second intermediate in the aqueous cleavage of the Si-O bond of SiF3-OSi(OH)3 (a cluster model of SiO2) by water (helped by F⁻), 3 further explicit waters, etchant at 1 mol/L, associative path; at this point: adduct; ωB97M-V/SMD//B3LYP-D4; Wiberg bond order between the central Si and the leaving O 0.59; intrinsic atomic orbital (IAO) charge on the Si center 1.94 e; IAO charge on the leaving O -1.05 e